Computed values

Compound & Space group & Case & Theory & D(E) averaged from about 0.4 eV below to about 0.4 eV above E$_F$ [states/eV per atom] \\
\hline
Sc3GaCN & P-3m1 & Ge substituting for Ga, 1 in 6 & r²SCAN+D3(BJ) & 0.483 \\